* Au2LaSbAs (space group P4/nmm): PBEsol calculated E_gap 0.0 eV
* C7H3F2P (space group P21/m): rVV10 polycrystalline shear modulus in the Voigt-Reuss-Hill approximation 3.43 GPa, isotropic Young's modulus in the Voigt–Reuss–Hill (VRH) scheme 9.27 GPa, Poisson's ratio (Hill) 0.351